rock-salt calcium selenide [No. 225] | r2SCAN | mean atomic volume 26 A^3/atom
Ac3Sn [No. 221] | r2SCAN | net magnetic moment μ 0.0 μB per atom